Simulation summary

Within harmonic transition-state theory on RPBE//rev-vdW-DF2, N₂H₄(ads) → 2 NH₂(ads) on Mo(110) with 6.2 preadsorbed Br atoms per nm² (1.12 nm² surface supercell) (remark: any barrier to entering the layer is left out) is found to have a log10(sr) at 300 °C, with sr the reactive sticking coefficient without blocking by the layer of -4.5.

Within harmonic transition-state theory on RPBE//rev-vdW-DF2, the reaction Ru(acac)2(CO)2* → Ru(CH3C(O)CHC(CH2)O)(acac)(CO)2* + H* on Ru(0001) precovered with 7.5 H per nm² (1.59 nm² cell, acac: acetylacetonate) (remark: any barrier to entering the layer is left out; may be too fast, as any rise to the separated fragments isn't counted) is found to have a log10(sr) at 300 °C, with sr the reactive sticking coefficient without blocking by the layer of -16.6.